When SbSBr (space group Pnma, No. 62) is calculated with derived from G0W0 from r2SCAN (with r2SCAN's spin-orbit coupling added), the calculated mismatch between 2.3 eV and the gap by G0W0 with spin-orbit coupling is 0.25 eV.
When demicheleite-(Br) (BiSBr) is calculated with derived from G0W0 from r2SCAN (with r2SCAN's spin-orbit coupling added), the calculated mismatch between 2.3 eV and the gap by G0W0 with spin-orbit coupling is 0.05 eV.